First-principles data

compound, space group, method, calculated band-gap energy [eV]
Rb2AgIrCl6, "Fm-3m, #225", HSE, 2.2